Calculated properties

TM gives SrO2 in Cmcm (+2.25% uniaxial strain along [001], other dimensions held) (remark: doubtful: it relaxed to a cell whose proportions differ from the given one's by over 8%) a strain energy of 4.052 meV/atom and a σ_uniaxial (tensile > 0) of 3.643 GPa.
LDA gives wurtzite gallium mononitride (+4.5% [11-20]/[1-100] shear strain) a strain energy of 7.984 meV/atom and a shear component of the stress tensor of 5.129 GPa.
r²SCAN predicts that tetragonal AlGa2N3 in I-4m2 (+0.8% [110] uniaxial strain) has a strain energy of 0.381 meV/atom and a σ_uniaxial (tensile > 0) of 1.483 GPa.
EAM (force field) gives B19 AuTi martensite (ε_biax = -3% in the (100) plane, all other strains zero) a strain energy of 30.12 meV/atom and a mean in-plane normal stress in the tension-positive convention of -9.977 GPa.
PBEsol predicts that monoclinic BiSbV2O8 in P2 (biaxially strained by +4.5% in the (100) plane) has a strain energy of 9.031 meV/atom and a mean in-plane normal stress in the tension-positive convention of 1.694 GPa.
PBEsol+D3(BJ) predicts that monoclinic HgLiBr3 in C2/m (biaxially strained by +0.5% in the (001) plane) has a strain energy of 0.120 meV/atom and a mean in-plane normal stress in the tension-positive convention of 0.144 GPa.
PET-OMAD-S (machine-learned potential) predicts that tetragonal tungsten digermanide in I4/mmm (under uniaxial strain of +1.5% in the [100] direction, other dimensions fixed) has a strain energy of 3.473 meV/atom and a σ_uniaxial (tensile > 0) of 4.866 GPa.
PBEsol predicts that orthorhombic Sn2Si2CGe3 in Amm2 (-1.5% [001] uniaxial strain) has a strain energy of 0.921 meV/atom and a σ_uniaxial (tensile > 0) of -1.015 GPa.
rVV10 gives Na2PtI6 in R-3 (+3% uniaxial strain along [11-20], other dimensions held) a strain energy of 2.789 meV/atom and a σ_uniaxial (tensile > 0) of 0.822 GPa.
optB88-vdW predicts that tetragonal AlAg2BS4 in I-4 (ε_biax = +1.5% in the (001) plane, all other strains zero) has a strain energy of 4.525 meV/atom and a mean in-plane normal stress in the tension-positive convention of 2.361 GPa.
PET-OMat-S (machine-learned potential) gives trigonal GaMnInF6 in P312 (biaxially strained by -1.5% in the (0001) plane) a strain energy of 2.079 meV/atom and a mean in-plane normal stress in the tension-positive convention of -1.275 GPa.
PBEsol predicts that rhombohedral ordered Cd0.4Zn0.6Se0.6Te0.4 in R3m (biaxially strained by -0.5% in the (11-20) plane) has a strain energy of 0.372 meV/atom and a mean in-plane normal stress in the tension-positive convention of -0.453 GPa.